Compound & Symmetry & Theory & Imaginary part of the dielectric constant due to interband transitions at 0.5 eV & Imaginary part of the dielectric constant due to interband transitions at 0.75 eV & Imaginary part of the dielectric constant due to interband transitions at 1 eV & Imaginary part of the dielectric constant due to interband transitions at 1.25 eV & Imaginary part of the dielectric constant due to interband transitions at 1.5 eV & Imaginary part of the dielectric constant due to interband transitions at 2 eV \\
\hline
YRh5InAs2 & P4/mmm & r2SCAN & 59 & 28 & 41 & 50 & 42 & 25 \\